DFT results

| Formula | Symmetry | System | Method | Remark | Result |
|---|---|---|---|---|---|
| α-quartz silica | - | ($\mathrm{N_{O}}$–$\mathrm{Al_{Si}}$) defect complex, charge +1, spin 1/2, about C1 symmetry, nucleus: O with 1 N at 1.34 Å and 1 Si at 1.73 Å, 1.34 Å from the atom with the most spin | HSE06 | - | net p spin on the atom (in its PAW sphere) 0.214 electrons |
| gas-phase dissociative ionization e⁻ + GaF3(OMe2) → GaF2(OMe2) + F⁺ + 2 e⁻ | - | - | ωB97M-V//ωB97X-D3(BJ) | not checked against measurements | thermochemical threshold energy at 0 K 22.97 eV |
| monoclinic HfO$_2$($\bar{1}$11) hydroxylated to 2.3 bridged and 2.3 terminal OH groups/nm² | - | O atom (in H2HfO2; bonded to H and Hf) of the adsorbed product of the step O-H* + O-Hf(OH)3* → (O)2Hf(OH)2* + H2O (earlier: HfCl4 binds at O-H and loses Cl as HCl, then H2O replaces the grafted group's Cl with OH, releasing HCl (three times)), areal coverage of 0.76 per square nanometer | r2SCAN+rVV10 | the product may have lower forms | bond length O-H 0.95 Å; bond length O-Hf 1.93 Å; height above the adsorbate-free surface's top heavy atom 2.5 Å |
| gaseous AlC6H13O3 in the saturated vapor over solid Al2(C4H7O3)2(Me)4 (C4H7O3 has SMILES COC(=O)C(C)[O-]) | - | molecular crystal, space group P21/c, 2 formula units per primitive cell, hypothetical packing copied from the Ga analogue | r2SCAN+rVV10//rev-vdW-DF2 | the same calculation in rev-vdW-DF2 missed its lab check on differences between like compounds; melting and decomposition are ignored | mole fraction (at the temperature where the vapor pressure is 1 Torr) 0.047 |
| Lu–Tl pair (neutral atoms, isolated) | - | lowest-energy state found, classical scattering from the repulsive branch, Lu incident on Tl at rest, as a function of laboratory energy | scalar-relativistic r2SCAN | not checked against measurements | nuclear stopping cross section (at 186 eV) 533 eV Å²; nuclear stopping cross section (at 557 eV) 1040 eV Å²; nuclear stopping cross section (at 1856 eV) 2050 eV Å²; nuclear stopping cross section (at 5568 eV) 3600 eV Å² |
| atomic Cl adsorbed on hydroxylated β-Ga2O3(010), with 5.8 terminal OH and 5.8 bridging OH per nm² | - | coverage 0.73 per nm² | ωB97M-V//r2SCAN+rVV10 | not checked against measurements | adsorption energy (negative if bound) -0.51 eV; adsorption energy (against half a free Cl2 molecule) 0.74 eV |
| amorphous fluorinated silicon oxide (SiOF) with 7 at.% fluorine (simulation cell Si$_{36}$F$_8$O$_{68}$) | - | reaction Si-O + HCl → Si-Cl + H-O of one molecule with one Si-O bond, transition state for one representative 1.6 Å bond, attacked Si coordinated to 3 O and 1 F, leaving O coordinated to 2 Si at 136° to that bond | r2SCAN+rVV10 | the glass is a bond-switching model; the highest of 2 saddles | imaginary wavenumber with the rest of the glass held still 83 cm-1; distance from the attacked Si to the leaving O 1.75 Å; distance from the attacked Si to the molecule's Cl 2.57 Å; distance from the molecule's Cl to the transferred H 1.78 Å; distance from the leaving O to the transferred H 1.06 Å |
| amorphous In-Ga-Zn oxide (In:Ga:Zn = 5:1:3) | - | O atom (neighbours In at 2.07 Å (which has 5 O), In at 2.09 Å (6 O), In at 2.20 Å (6 O); 3.6 Å from the defect) at an O vacancy (charge 0; the missing O was bonded to 2 In, 1 Ga and 1 Zn; nearest metals In at 1.6 Å, In at 2.0 Å, Zn at 2.5 Å, Ga at 2.8 Å and Zn at 3.6 Å), 1 eV broadening, energy scale calibrated to ZnO's measured peak | LAK with a full core hole on r2SCAN geometries | such values missed their lab check; a learned potential made the glass | onset of the O K-edge absorption (where the cross-section reaches 0.25 Mb) 531.28 eV; centroid of the O K-edge absorption (over 528 to 548 eV) 537.96 eV; peak energy of the O K-edge absorption (1st of 3 peaks) 533.5 eV; peak energy of the O K-edge absorption (2nd of 3 peaks) 537.5 eV; peak energy of the O K-edge absorption (3rd of 3 peaks) 545.5 eV |
| c-indium(III) oxide | - | ($\mathrm{N_{O}}$–$\mathrm{N_{O}}$) defect complex, charge +1, spin 1/2, about C2 symmetry, nucleus: O with 4 In at 2.11 to 2.24 Å, 2.92 Å from the atom with the most spin, mean of 2 alike | DD-PBE0 on HSE06 geometries | - | quadrupole coupling eQVzz/h of ¹⁷O 1.07 MHz; net spin on the atom (in its Voronoi cell) 0.005 electrons |
| amorphous In-Ga-Zn-O (In:Ga:Zn = 2:2:1) | - | O atom (bonded to 1 In, 2 Ga and 1 Zn at 1.87 to 2.23 Å), melt-quench model no. 4, without defects | r2SCAN with semicore states | such values missed their lab check; a learned potential made the glass | quadrupole coupling C_Q of ¹⁷O 3.29 MHz |
| the gas-phase reaction BMe2(iBu) → BMe2 + iBu | - | - | CCSD(T)//PBE0-D3(BJ) | not checked against measurements | bond dissociation enthalpy at 298 K 420.1 kJ/mol |
| bare TiN(100) versus methylated amorphous SiO2 (a model of SiOCH), with 2.8 Si-CH3 and 1.4 OH per nm² | - | initial uptake of bis(ethylcyclopentadienyl)ruthenium after the inhibitor pyrrole (100 Pa; a full layer wherever it stays), precursor at 10 Pa | transition-state theory on optB88-vdW//r2SCAN+rVV10 (no better than guessing on published processes) | r2SCAN+rVV10 missed its lab check on sticking probabilities; first steps on ideal surfaces, not a film's selectivity; one patch of a glass that a learned potential made; the limits are for a further step that takes 1 s or no time; the slab may have a lower form; this approach missed its lab check on selectivity; uptake on SiOCH may be too high; uptake on TiN(100) is rough | lower limit of log10 of the uptake rate on TiN(100) over that on SiOCH (150 °C) -17.8; lower limit of log10 of the uptake rate on TiN(100) over that on SiOCH (250 °C) -14.8; lower limit of log10 of the uptake rate on TiN(100) over that on SiOCH (350 °C) -15.3; upper limit of log10 of the uptake rate on TiN(100) over that on SiOCH (150 °C) -6.6; upper limit of log10 of the uptake rate on TiN(100) over that on SiOCH (250 °C) -6.2; upper limit of log10 of the uptake rate on TiN(100) over that on SiOCH (350 °C) -6.0 |
| orthorhombic HZO | Cmmm | point defect $\mathrm{Ta_{i}}$ | HSE06 | a lower state may be missing; spin-orbit coupling matters here, and is left out; less sure for a partly filled d or f shell; the host's gap may be too narrow; this method missed its lab check | transition level above valence band (+3/+1) 4.10 eV; transition level below conduction band (+3/+1) 1.22 eV; transition level above valence band (+1/0) 4.37 eV; transition level below conduction band (+1/0) 0.94 eV; transition level above valence band (0/-1) 4.68 eV; transition level below conduction band (0/-1) 0.64 eV |
| free-standing ($\bar{1}$01) slab of monoclinic (P21/c) ZrO$_2$ with 8 cation layers | - | double-sided H$_2$O adsorption, 1 per side per 35 Å² cell | one-shot HSE06 on r2SCAN+rVV10 orbitals and geometries | not checked against measurements; sensitive to the arrangement of H; the k-mesh can miss a band edge | ionisation energy (mean of both faces) 7.74 eV; electron affinity (mean of both faces) 2.27 eV; theoretical band gap (counting any surface states) 5.46 eV |
| amorphous indium zinc oxide with an atomic In:Zn ratio of 1:3 | - | Zn atom (bonded to 3 O; to 4 O without the defect; 1.61 Å from the defect) at an O vacancy (charge 0; the missing O was bonded to 2 In and 1 Zn; nearest metals Zn at 1.6 Å, In at 1.9 Å, In at 2.3 Å, Zn at 2.7 Å and Zn at 3.1 Å) | LAK on r2SCAN geometries | such values missed their lab check; a learned potential made the glass; it may ionize in a larger cell | quadrupole coupling C_Q of ⁶⁷Zn -21.3 MHz |
| amorphous In-Ga-Zn-O (In:Ga:Zn = 2:1:2) | - | Zn atom (bonded to 3 O; to 4 O without the defect; 2.68 Å from the defect) at interstitial H (charge -1; as a hydroxyl; nearest metals Ga at 2.5 Å, Ga at 2.6 Å, Zn at 2.7 Å, Zn at 2.7 Å and Zn at 3.0 Å) | r2SCAN | such values missed their lab check; a learned potential made the glass; it may ionize in a larger cell; metals trap two of the electrons, and in HSE06 such forms are almost never as stable as charge +1; includes a lasting rearrangement of the glass | quadrupole coupling C_Q of ⁶⁷Zn -9.5 MHz; field-gradient asymmetry η 0.28 |
| diamond cubic silicon | - | ($\mathrm{Co_{i}}$–$\mathrm{B_{Si}}$) defect complex, charge 0, spin 1, about C3v symmetry, nucleus: Si with 4 Si at 2.35 to 2.37 Å, 4.4 Å from the atom with the most spin, mean of 6 alike | PBEsol on HSE06 geometries | the isotropic part lacks core polarization | isotropic ²⁹Si hyperfine coupling a -3.93 MHz; axial ²⁹Si hyperfine coupling b (A∥ = a + 2b) -1.01 MHz |
| amorphous indium gallium oxide with an atomic In:Ga ratio of 1:1 | - | In atom (bonded to 4 O; to 5 O without the defect; 3.55 Å from the defect) at an O vacancy holding two H (charge +2; as one H on metal and a hydroxyl; the missing O was bonded to 1 In and 2 Ga; nearest metals Ga at 1.8 Å, Ga at 1.9 Å, In at 2.4 Å, Ga at 3.4 Å and In at 3.8 Å) | r2SCAN | not checked against measurements; a learned potential made the glass; without the cell's charged background, about 0.2 eV higher per unit of positive charge; with the core hole its sign may differ | initial-state In 1s binding-energy shift (relative to its element's mean in the defect-free film) 0.55 eV; initial-state In 1s binding-energy shift (relative to the same atom without the defect) 0.21 eV |
| a Si dangling bond (backed by two N and one O) near the interface of SiO2 on Si3N4 | - | 0.7 Å into the amorphous Si3N4 from interface 2 | TASK | one site in one model; its depth differs with its charge; the same calculation in HSE06 missed its lab check | effective correlation energy U (charge 0) 0.50 eV |
| amorphous InGaZnO$_4$ (a-InGaZnO$_4$) | - | In atom (bonded to 5 O; 3.55 Å from the defect) at interstitial H (charge -1; as H on metal; nearest metals Zn at 1.7 Å, In at 1.9 Å, Zn at 2.6 Å, Zn at 3.4 Å and Ga at 3.4 Å) | r2SCAN | not checked against measurements; a learned potential made the glass; usually not the lowest form at this charge; without the cell's charged background, about 0.2 eV higher per unit of positive charge; with the core hole its sign may differ | initial-state In 1s binding-energy shift (relative to its element's mean in the defect-free film) 0.23 eV; initial-state In 1s binding-energy shift (relative to the same atom without the defect) 0.12 eV |
| rutile tin dioxide | - | point defect $\mathrm{Al_{Sn}}$, charge 0, spin 1/2, about C2v symmetry, nucleus: Sn with 6 O at 2.03 to 2.21 Å, 2.21 Å from the atom with the most spin, mean of 2 alike | HSE06 | the isotropic part lacks core polarization | principal ¹¹⁹Sn hyperfine value (smallest in size) 103 MHz; principal ¹¹⁹Sn hyperfine value (middle in size) 108 MHz; principal ¹¹⁹Sn hyperfine value (largest in size) 124 MHz |
| Sn-doped wurtzite Zn$_{0.67}$Mg$_{0.33}$O with Sn on 4.17% of cation sites and charge-compensating vacancies on 4.17% of cation sites | - | cell and ions relaxed to zero stress, single Zn$_{28}$Mg$_{16}$Sn$_2$O$_{48}$ SQS cell | r2SCAN | not checked against measurements | longitudinal sound speed along c at open circuit 5.62 km/s |
| Cl on O's site in amorphous In-Zn oxide (In:Zn = 1:1) | - | at an O site originally bonded to In at 2.08 Å, In at 2.09 Å, In at 2.26 Å, In at 2.33 Å | HSE06 | a learned potential made the glass; not checked against measurements; one site in one model; includes a lasting rearrangement of the glass | reaction energy of filling the O vacancy (negative if favourable) (from ½Cl2, charge +2 when empty and +1 when filled, Fermi level at the conduction band minimum) -0.91 eV |
| the product complex of the gas-phase ligand exchange Zn(CH3)2 + BH3 → ZnH(CH3) + BH2CH3 | - | singlet | r2SCAN-D4//ωB97X-D3(BJ) | not checked against measurements | enthalpy at 298 K relative to the separated reactants -144.8 kJ/mol |